crystal	symmetry	case	theory	lattice thermal conductivity κ_L [W/m·K]	monoisotopic lattice thermal conductivity [W/m·K]	lattice thermal conductivity of a polycrystal with 100 nm grains [W/m·K]	lattice thermal diffusivity α_L [mm²/s]	isochoric volumetric heat capacity [MJ/(m³ K)]	heat-capacity-weighted anharmonic phonon linewidth as a percentage of frequency
Ca2CuZn2As3	P63/mmc	at 300 K	DFT-r2SCAN	3.8	3.9	2.6	2.0	1.93	1.7
K6InTe4Cl	P63mc	at 300 K	r2SCAN+rVV10	0.38	0.38	0.33	0.34	1.11	5.9